{"formula": "clean Si0.5Ge0.5(100)-p(2×2) surface with buckled dimers", "case": "one impact of a neutral 50 eV Ar atom, incident along the normal, aimed at a point 0.1 Å from the highest atom, which is Ge, on a line that passes 0.09 Å from Ge at the top and 1.84 Å from Ge 1.7 Å below the top, slab at 0 K, depths below the host's highest atom, negative above it", "xc": "r2SCAN molecular dynamics", "remark": "one trajectory, not a mean", "nearest-neighbor distance d_NN of the projectile at 33.7 fs [Å]": 3.05, "nearest-neighbor distance d_NN of the projectile at 47.3 fs [Å]": 4.13}
{"formula": "amorphous SiO2 with 1.4 free OH groups per nm²", "case": "one impact of a neutral 50 eV Ar atom, off-normal angle 30°, line of incidence missing O at 0.6 Å below the top by 1.65 Å and Si at 1.2 Å below the top by 1.90 Å, substrate at 0 K, z measured downward from the highest host atom, z < 0 above", "xc": "r2SCAN molecular dynamics", "remark": "one trajectory, not a mean; a learned potential made the glass", "nearest-neighbor distance d_NN of the projectile at 0.8 fs [Å]": 3.35, "nearest-neighbor distance d_NN of the projectile at 5 fs [Å]": 2.80, "nearest-neighbor distance d_NN of the projectile at 9.2 fs [Å]": 2.32, "nearest-neighbor distance d_NN of the projectile at 13.5 fs [Å]": 1.97, "nearest-neighbor distance d_NN of the projectile at 17.8 fs [Å]": 1.91, "nearest-neighbor distance d_NN of the projectile at 22.3 fs [Å]": 2.11}
{"formula": "Si(100)-(2×1) surface with all dimers doubly occupied by H (one per dimer atom)", "case": "one impact of a neutral 50 eV Ar atom, angle of incidence 75° (normal = 0°), 1.61 Å from H 1.4 Å above the top and 0.75 Å from H 1.4 Å above the top, 0 K, depth below the topmost host atom, negative for positions above it", "xc": "r2SCAN molecular dynamics", "remark": "one trajectory, not a mean", "nearest-neighbor distance d_NN of the projectile at 0.8 fs [Å]": 3.03, "nearest-neighbor distance d_NN of the projectile at 5 fs [Å]": 2.83, "nearest-neighbor distance d_NN of the projectile at 9.2 fs [Å]": 2.77, "nearest-neighbor distance d_NN of the projectile at 13.4 fs [Å]": 2.85, "nearest-neighbor distance d_NN of the projectile at 17.6 fs [Å]": 3.06, "nearest-neighbor distance d_NN of the projectile at 21.7 fs [Å]": 3.40}
{"formula": "reconstructed β-Si3N4(0001) surface, free of adsorbates", "case": "one impact of a neutral 50 eV Ar atom, normal impact, in-plane distance from the aim point 0.67 Å for N (depth 0.5 Å) and 1.64 Å for Si (depth 0.9 Å), sample at 0 K, depths referenced to the topmost host atom, negative outward", "xc": "r2SCAN molecular dynamics", "remark": "one trajectory, not a mean", "nearest-neighbor distance d_NN of the projectile at 0.8 fs [Å]": 3.35, "nearest-neighbor distance d_NN of the projectile at 5 fs [Å]": 2.72, "nearest-neighbor distance d_NN of the projectile at 9.2 fs [Å]": 2.11, "nearest-neighbor distance d_NN of the projectile at 13.6 fs [Å]": 1.62, "nearest-neighbor distance d_NN of the projectile at 18.7 fs [Å]": 1.45, "nearest-neighbor distance d_NN of the projectile at 24.7 fs [Å]": 1.65}